First-principles data

With r²SCAN, we obtain for the Ni_Pt defect in Ir2Pt [#139] (1 in every 9 substituted) a ΔE_sub of -0.09 eV.
Calculations on the Co_Ni defect in V7Ni [#139] (1 in every 4 substituted) with MACE-MPA-0 (machine-learned potential) yield a ΔE_sub of -0.19 eV.
Calculations on the Si_C defect in TiCrC2 [#194] (1 in every 16 substituted) with LDA (remark: doubtful: it includes the strain energy of another functional's geometry) yield a ΔE_sub of 2.60 eV.
Calculations on Hf substituting for Nb in NbPd2Al3 [P4/mmm] (1 in 4) with MS-B86bl (remark: doubtful: it includes the strain energy of another functional's geometry) yield a ΔE_sub of -0.26 eV.